Computed values

Compound & System & Method & Remark & Result \\
\hline
4H-SiC(0001), with one H on each top Si atom, after adsorbing 6.1 HCl per nm² & 0.98 nm² cell & r2SCAN+rVV10 & a rebuilt layer, which a real surface needn't reach; from a provisional projection; on the hexagonally stacked one of this polytype's two terraces & mean ICOHP of the intact back bonds to Si before the modification (lifted surface C bonded to 1 H of the added atoms) -7.02 eV; mean ICOHP of the intact back bonds to Si after the modification (lifted surface C bonded to 1 H of the added atoms) -7.02 eV \\
initially unpassivated, dimerized silicon (100) in the buckled p(2×2) structure, after taking up 0.8 HCl per nm² by adsorption & 1.18 nm² cell & r2SCAN+rVV10 & from a provisional projection & mean ICOHP of the intact back bonds to Si before the modification (surface Si bonded to 1 Cl of the added atoms) -5.75 eV; mean ICOHP of the intact back bonds to Si after the modification (surface Si bonded to 1 Cl of the added atoms) -5.28 eV \\
rearranged form of bare C54-TiSi2(001), after adsorbing 7.7 H per nm² & 1.57 nm² cell & r2SCAN+rVV10 & a rebuilt layer, which a real surface needn't reach; from a provisional projection & mean ICOHP of the intact back bonds to Si before the modification (surface Ti bonded to 1 H of the added atoms) -1.95 eV; mean ICOHP of the intact back bonds to Si after the modification (surface Ti bonded to 1 H of the added atoms) -1.63 eV \\
initially clean, siloxane-terminated α-quartz SiO2(0001) surface after adsorption of 2.8 HCl molecules per nm² & 1.44 nm² cell & r2SCAN+rVV10 & a rebuilt layer, which a real surface needn't reach; from a provisional projection & mean ICOHP of the intact back bonds to Si before the modification (surface O bonded to 1 H of the added atoms) -8.97 eV; mean ICOHP of the intact back bonds to Si after the modification (surface O bonded to 1 H of the added atoms) -9.31 eV \\